First-principles data

formula & space group & theory & remark & magnetic moment [μB/atom] \\
\hline
AgKTeS3 & P21/c & r2SCAN+rVV10 & - & 0.0 \\
ZnCa2Si3 & Fmmm & DFT-r2SCAN & - & 0.0 \\
ScSbSe3 & Pnma & r2SCAN+rVV10 & - & 0.0 \\
Ir2CaSi & I41/amd & DFT-r2SCAN & the magnetic order is undecided & 0.0 \\
Pt8Tm & I4/mmm & DFT-r2SCAN & 4f moments left out & 0.0 \\
Rb2V3O8 & P4bm & r2SCAN+U+rVV10 & the magnetic order is undecided & 0.1 \\
MgMn2Mo3O12 & P2/c & r2SCAN+U & - & 0.0 \\
CuY4S3 & Cmmm & DFT-r2SCAN & - & 0.0 \\
Mo2Ti2C3 & C2/m & DFT (LDA) & - & 0.0 \\
ScDyTe & P4/nmm & DFT-r2SCAN & 4f moments left out; the magnetic order is undecided & 0.0 \\
CdHg2 & I4/mmm & DFT-r2SCAN & - & 0.0 \\
Zn2CdMg2Se5 & C2 & r2SCAN+rVV10 & - & 0.0 \\
ZrV2Ga4 & I4/mmm & r2SCAN+rVV10 & - & 0.0 \\
Ir8Ni & I4/mmm & DFT-r2SCAN & - & 0.0 \\
Sc2PbI2 & R-3m & r2SCAN+rVV10 & - & 0.0 \\
ordered PtSe0.5S0.5 & P-4m2 & r2SCAN+rVV10 & - & 0.0 \\
Be8RuMg7Si16P32 & P1 & HSEsol & - & 0.0 \\
Ga2NiEr & Cmcm & DFT-r2SCAN & 4f moments left out & 0.0 \\
CrZn3N4 & Pmn21 & DFT-r2SCAN & - & 0.0 \\
MnV3Ta2 & P63/mmc & DFT-r2SCAN & - & 0.0 \\
NbNi8Pb7I8O48 & P1 & DFT-HSE06 & the magnetic order is undecided & 0.1 \\
Sc23TcSe24S24 & P1 & DFT-r2SCAN & the magnetic order is undecided & 0.0 \\
WN2 (tungsten dinitride) & P6422 & HSEsol & - & 0.0 \\
GaZn3O3N & P3m1 & DFT-r2SCAN & - & 0.0 \\
PdMg31Ge16 & I-43m & B3LYP & - & 0.0 \\
InHg3 & C222 & r2SCAN+rVV10 & - & 0.0 \\
AlYSe3 & Pm & r2SCAN+rVV10 & - & 0.0 \\
YMoO3 & Pnma & r2SCAN+rVV10 & - & 0.0 \\
NbTi8AlCa10Si10O50 & P-1 & DFT-r2SCAN & - & 0.0 \\
ordered Hf0.5Zr0.5Os & Fm-3m & DFT-r2SCAN & - & 0.0 \\
GaAs3O6 & Cmc21 & r2SCAN+U & - & 0.0 \\
AuBi23Te24Se24 & Cm & r2SCAN+rVV10 & - & 0.0 \\